{"compound": "gaseous SrMe⁺", "system": "singlet, cation of: methylstrontium", "method": "ωB97X-D3(BJ)", "distance between Sr and C [Å]": 2.416}
{"compound": "gaseous SrCp⁺", "system": "singlet, cation of: (cyclopentadienyl)strontium", "method": "ωB97X-D3(BJ)", "Sr–C interatomic distance (central atom to ligand) [Å]": 2.638}